H5NCl2 (Imm2), at 8 GPa | HSE06+BSE | electron–hole binding energy of the lowest direct excitonic state: 1.272 eV | photon energy of the first optically allowed exciton resonance: 6.496 eV | refractive index at 589 nm including excitonic effects: 1.806
ZnBe2 (Fd-3m) | DFT (r2SCAN) | density of electronic states g(E) within roughly 0.2 eV on either side of the Fermi level: 0.118 states/eV per atom | unscreened plasma energy averaged over polarisation directions: 5.027 eV | direction-averaged resistivity scaling figure of merit (ρ_0λ): 18.74 10⁻¹⁶ Ω m²
ZnFeY2C (P4/mmm), uniaxial strain ∥ [110]: +3.6%, transverse dimensions constant | PET-OMat-S (machine-learned potential) (remark: without LO-TO splitting) | highest phonon wavenumber at q = 0 (without LO–TO splitting): 707 cm⁻¹
rock-salt ScN (Fm-3m) | DFT (PBEsol) | density of electronic states g(E) within roughly 0.4 eV on either side of the Fermi level: 0.043 states/eV per atom | arithmetic mean of the Voigt and Reuss shear moduli: 166.6 GPa | polycrystalline Young's modulus (Hill): 396.9 GPa | single-crystal elastic constant C11: 430.0 GPa | single-crystal elastic constant C12: 106.3 GPa | single-crystal elastic constant C44: 169.8 GPa
AlNi2 (Cmc21), P = 2.5 GPa | MACE-MPA-0 (machine-learned potential) (remark: without LO-TO splitting) | highest phonon wavenumber at q = 0 (without LO–TO splitting): 356 cm⁻¹
antiperovskite Sr3SnO (Pm-3m), -1.2% biaxial strain in the (001) plane | DFT (LDA) (remark: without LO-TO splitting) | highest phonon wavenumber at q = 0 (without LO–TO splitting): 289 cm⁻¹
KVBr4Cl2 (I-4m2) | DFT (LDA) | heat of formation: -1.4 eV per atom
ordered Sr0.25Ca0.75S (P4/mmm) | r²SCANh | calculated smallest direct gap: 3.438 eV
Cd5Ca (P6/mmm) | PET-OMAD-S (machine-learned potential) (remark: without LO-TO splitting) | highest phonon wavenumber at q = 0 (without LO–TO splitting): 185 cm⁻¹
CuPdLa2Ge2 (P-6m2), P = 6 GPa | DFT (PBEsol) | softest optical mode frequency at q = 0 (negative if unstable): -36.11 cm⁻¹
KAgAu2Se2 (C2/m) | optB88-vdW | volume: 28 Å^3/atom
CuAl3Co6W2 (I4mm) | DFT (PBEsol) | incompressibility: 230 GPa
SrThCl6 (R-3), +2.25% shear strain between [11-20] and [0001] | DFT (r2SCAN) | average nearest-neighbor distance ⟨d_NN⟩: 2.721 Å | shortest bond length from Cl to its first coordination sphere: 2.694 Å | longest Cl–X distance (X = first-shell neighbor): 2.924 Å
NbZrN2 (P4/mmm) | TM | density of electronic states g(E) within roughly 0.4 eV on either side of the Fermi level: 0.447 states/eV per atom
BaTiN2 (P4/nmm) | DFT (LDA) (remark: doubtful) | orientationally averaged effective hole mass (harmonic average): 0.806 m_e
Al6ZnCuLa2 (P4mm) | WC (remark: doubtful) | density of electronic states g(E) within roughly 0.2 eV on either side of the Fermi level: 0.249 states/eV per atom
Hf5Sc (P-62m) | vdW-DF | volume: 23 Å^3/atom
LaYRhCu (Amm2) | DFT (r2SCAN) | heat of formation: -0.5 eV per atom
SrRu2GeP (I4mm) | SCAN | density of electronic states g(E) within roughly 0.2 eV on either side of the Fermi level: 0.441 states/eV per atom
Ag3ZnPt4La2 (C222), (100) biaxial strain, ε_∥ = +2%, ε_⊥ = 0 | DFT (r2SCAN) | density of electronic states g(E) within roughly 0.2 eV on either side of the Fermi level: 0.330 states/eV per atom | E_strain: 12.48 meV/atom | average of the two in-plane principal stresses (tension taken as positive): 4.599 GPa
antifluorite Ca2Si, ε_[001] = +3%, uniaxial | DFT (r2SCAN) | volumetric mass density: 1.910 g/cm³ | average nearest-neighbor distance ⟨d_NN⟩: 3.127 Å | shortest bond length from Ca to its first coordination sphere: 3.127 Å | longest Ca–X distance (X = first-shell neighbor): 3.127 Å | mean strain normal to the load axis: -0.390 % [observed: unstrained Ca2Si (PbCl2 type, Pnma): density = 2.17 g/cm³]
NbAu3Se2STe (Cm) | hybrid DFT (HSE06) | volume: 28 Å^3/atom
AuCsS3 (C2/c) | DFT (LDA) (remark: doubtful: it includes the strain energy of another functional's geometry) | heat of formation: -0.5 eV per atom
Os2YGeAs (I4mm) | r²SCAN+SOC | volume: 18 Å^3/atom
Pd2RbCs3Te4 (C2), P = 2 GPa | DFT (PBEsol) | calculated smallest direct gap: 0.865 eV
Ni3IrSc2 (R-3m) | hybrid DFT (HSE06) | density of electronic states g(E) within roughly 0.2 eV on either side of the Fermi level: 0.572 states/eV per atom
PdFe (I41/amd), (001) biaxial strain, ε = +0.5% | DFT (r2SCAN) | softest optical mode frequency at q = 0 (negative if unstable): -228.7 cm⁻¹
Pd3W (P63/mmc) | MACE-MPA-0 (machine-learned potential) | arithmetic mean of the Voigt and Reuss shear moduli: 81.15 GPa | polycrystalline Young's modulus (Hill): 215.9 GPa | single-crystal elastic constant C11: 332.0 GPa | single-crystal elastic constant C12: 166.6 GPa | single-crystal elastic constant C13: 137.1 GPa | single-crystal elastic constant C33: 362.6 GPa
Pd2PtSc (P4/mmm) | hybrid DFT (HSE06) | incompressibility: 171 GPa
Zr4CdGa (I422) | PET-OMAD-S (machine-learned potential) | max. Γ phonon freq. (computed cell): 238.3 cm⁻¹
NaMg2InSeS3 (Cm) | hybrid DFT (HSE06) | volume: 25 Å^3/atom
Ca3Sr2Ba (P4/mmm) | HSE12s | volume: 53 Å^3/atom